{"formula": "Sc3SbTe2", "sg": "P-3m1", "xc": "r2SCAN+rVV10", "volume per atom [A^3/atom]": 25.2}